DFT results

amorphous InGaZnO4, O atom (bonded to 3 In and 1 Ga; 3.79 Å from the defect) at interstitial H (charge -1; as a hydroxyl; nearest metals Zn at 2.3 Å, Ga at 2.5 Å, Zn at 2.8 Å, Ga at 2.9 Å and Ga at 3.2 Å) by HSE06 on r2SCAN geometries (remark: such values missed their lab check; a learned potential made the glass; it may ionize in a larger cell; metals trap two of the electrons, and in HSE06 such forms are almost never as stable as charge +1; includes a lasting rearrangement of the glass; the sign means little, as η is near 1) => ¹⁷O quadrupolar coupling constant C_Q 2.19 MHz